Compound & Case & Method & Total intrinsic atomic orbital charge on the outer waters [e] \\
\hline
[SbF5(OH)]⁻ dissolved in water & geometry: octahedral, multiplicity: 1 & ωB97M-V/SMD//B3LYP-D4 with 12 explicit outer waters & -0.05 \\
[Co(C6H5O2)(H2O)4]⁺ in aqueous solution & octahedral, quartet, ligand bound by 1 phenolic O and 1 phenolic OH, protonated at coordinated phenolic O; ligand, in any protonation state: catecholate & ωB97M-V/SMD//B3LYP-D4 with 12 explicit outer waters & 0.27 \\
aqueous [B(C2H4NO2)(OH)3]⁻ & tetrahedral, singlet, ligand bound by 1 amine N; ligand, in any protonation state: glycinate & ωB97M-V/SMD//B3LYP-D4 with 12 explicit outer waters & -0.33 \\
[Hf(C2H4NO2)2(OH)2(H2O)] dissolved in water & pentagonal bipyramidal, singlet, ligand bound by 2 amine N and 2 carboxyl O; ligand, in any protonation state: glycinate & ωB97M-V/SMD//B3LYP-D4 with 12 explicit outer waters & -0.12 \\